DFT results

Within HSE06, Rb<sub>2</sub>MnI<sub>6</sub> [No. 225] is found to have a calculated widest gap near the Fermi level of 2.433 eV and a largest spin moment on one atom of 4.210 μB.